{"compound": "P42/mnm IrO2(110) on Fm-3m RbI(100)", "method": "r2SCAN+rVV10", "shortest film–substrate distance [Å]": 2.57, "interface dipole Δ [eV]": 2.39}
{"compound": "bilayer CrSbS₄", "method": "r2SCAN+rVV10", "layer-breathing force constant per unit area (K_z) [GPa/nm]": 49.0, "shear stiffness [GPa/nm]": 17.7, "interlayer gap d_gap (nucleus to nucleus) [Å]": 2.93}
{"compound": "Pm-3m SrMnO₃(100) covered by Fm-3m NaCl(100)", "method": "r2SCAN+rVV10 with HSE06 band edges", "valence-band offset (NaCl minus SrMnO₃) [eV]": -0.224, "conduction-band offset (NaCl minus SrMnO₃) [eV]": 4.51}
{"compound": "P63/mmc Nb2GaC(0001) on R-3c Al2O3(0001)", "method": "r2SCAN+rVV10", "shortest film–substrate distance [Å]": 2.59, "interface dipole Δ [eV]": 1.65}
{"compound": "HfTiReAl", "space_group": "F-43m, cubic", "method": "DFT-r2SCAN", "magnetic moment [μB/atom]": 0.00}
{"compound": "P6₃/mmc V₂AlC(10-10) contact to P4₂/mnm ZnF₂(100)", "method": "r2SCAN+rVV10 with HSE06 band edges", "remark": "this method failed a lab check: a barrier's change between two metals on one substrate", "electron barrier height [eV]": 1.10, "hole barrier height [eV]": 5.06}
{"compound": "PtSi deposited on InAs(110)", "method": "r2SCAN with HSE06 band edges", "remark": "this method failed a lab check: a barrier's change between two contacts on one III–V crystal; this method failed a lab check: a barrier's change between two nitrides or other such compounds on Si or Ge", "electron barrier height [eV]": -0.585, "hole barrier height [eV]": 0.834}
{"compound": "P2/c InNbO4(010) on P2/c InTaO4(010)", "method": "r2SCAN+rVV10 with HSE06 band edges", "valence-band offset (InNbO₄ minus InTaO₄) [eV]": -0.00781, "conduction-band offset (InNbO₄ minus InTaO₄) [eV]": -0.498}
{"compound": "Pm-3m CuAu₃(100) contact to Fm-3m MgO(100)", "method": "r2SCAN+rVV10 with HSE06 band edges", "remark": "this method failed a lab check: a barrier's change between two metals on one substrate", "electron barrier height [eV]": 3.64, "hole barrier height [eV]": 3.05}
{"compound": "ErTaIr₆", "space_group": "P4/mmm, tetragonal", "system": "partner: Cu(001)", "method": "r2SCAN+rVV10", "interfacial adhesion work W_adh with Cu(001) at the r²SCAN+rVV10 level [J m-2]": 4.13, "r2SCAN+rVV10 wetting ratio with Cu(001)": 1.01}
{"compound": "F-43m ZnSe(110) on Pnma SrGd2O4(001)", "method": "r2SCAN+rVV10 with HSE06 band edges", "remark": "4f levels left out", "valence-band offset (ZnSe minus SrGd₂O₄) [eV]": 1.06, "conduction-band offset (ZnSe minus SrGd₂O₄) [eV]": -1.68}
{"compound": "PbBi2Te4 on antimonene", "method": "r2SCAN+rVV10 with HSE06 band edges", "remark": "unreliable, as it has next to no gap", "conduction-band offset (PbBi₂Te₄ minus antimonene) [eV]": -1.48}
{"compound": "Ta₆CN₂", "space_group": "Pbcn, orthorhombic", "method": "r2SCAN+rVV10", "exothermicity of the reaction with Mg(s) [eV per Mg atom]": 0.00, "mass of Mg taken up in step 1 relative to initial sample mass [%]": 0.0}
{"compound": "Cmcm Ta₃N₅(110) covered by P4/nmm WO₃(001)", "method": "r2SCAN+rVV10 with HSE06 band edges", "valence-band offset (WO₃ minus Ta₃N₅) [eV]": -1.90, "conduction-band offset (WO₃ minus Ta₃N₅) [eV]": -2.47}
{"compound": "P-62m TaN(10-11) on Fm-3m Li2Te(111)", "method": "r2SCAN+rVV10 with HSE06 band edges", "remark": "this method failed a lab check: a barrier's change between two metals on one substrate", "electron barrier height [eV]": 1.09, "hole barrier height [eV]": 1.83}
{"compound": "R-3m KYS₂(10-14)/R-3m KLuS₂(10-14) interface", "method": "r2SCAN+rVV10", "work of interfacial separation [J m-2]": 1.12, "shortest film–substrate distance [Å]": 2.71, "interface dipole Δ [eV]": -0.0935}
{"compound": "P-3m1 MgAl₂C₂(10-11) covered by P4₂/mbc SeO₂(100)", "method": "r2SCAN+rVV10 with HSE06 band edges", "valence-band offset (SeO₂ minus MgAl₂C₂) [eV]": -3.16, "conduction-band offset (SeO₂ minus MgAl₂C₂) [eV]": -0.670}
{"compound": "Nb₂CP MAX phase", "method": "DFT-r2SCAN", "shear modulus of elasticity [GPa]": 147, "E [GPa]": 365}
{"compound": "Ta(110)–MgO(001) interface", "method": "r2SCAN+rVV10 with HSE06 band edges", "electron barrier height [eV]": 2.74}
{"compound": "Fm-3m Au(110)/P31c Ge₃N₄(10-10) interface", "method": "r2SCAN+rVV10", "remark": "this method failed a lab check: work of separation", "work of interfacial separation [J m-2]": 1.64}
{"compound": "F-43m AlP(110)/I4₁/amd SrCu₂O₂(101) interface, lattice match 2", "method": "r2SCAN+rVV10", "work of interfacial separation [J m-2]": 1.11, "shortest film–substrate distance [Å]": 1.60, "interface dipole Δ [eV]": 1.94}
{"compound": "Fm-3m SrF₂(110)/Imma Zn₂SnO₄(001) [spinel (100)] interface", "method": "r2SCAN+rVV10", "work of interfacial separation [J m-2]": 1.29, "shortest film–substrate distance [Å]": 2.03, "interface dipole Δ [eV]": -0.779}
{"compound": "MnB (manganese monoboride)", "space_group": "I4₁/amd, tetragonal", "system": "(110) surface", "method": "DFT-r2SCAN", "γ_surf [J m-2]": 2.54}
{"compound": "P-6m2 NbN(10-10)/Fm-3m Li₂S(111) interface", "method": "r2SCAN+rVV10", "remark": "this method failed a lab check: work of separation", "work of interfacial separation [J m-2]": 0.422}